First-principles data

According to PBE, Cd3Be3S4Se2 (P3m1) has an average electron effective mass of 0.21 m_0. According to PBE, Al2 As1 Ga3 P4 (R3m) has a formation energy from the elements of -0.49 eV per atom. According to GW (G0W0@PBE), hafnium tin oxide (HfSnO4) (Pmmn) has a calculated minimum direct band gap of 3.246 eV. According to PET-OMat-S (machine-learned potential), beryllium cadmium telluride (BeCd2Te3) (P3m1) (remark: without LO-TO splitting) has a maximum zone-center phonon frequency (no LO-TO splitting) of 452 cm-1. At the LDA level, WCu intermetallic (R-3m) shows a mean atomic volume of 13.6 A^3/atom. According to LDA, pyrite-type MgTe2 (Pa-3) has a calculated band gap of 0.91 eV. At the PET-OMat-S (machine-learned potential) level, ordered PbS0.5Se0.5 (P4/mmm) shows a compression modulus of 51 GPa. At the r2SCAN level, PbTi2GeO6 (P4mm) (remark: doubtful: it includes the strain energy of another functional's geometry) shows a formation energy from the elements of -2.46 eV per atom.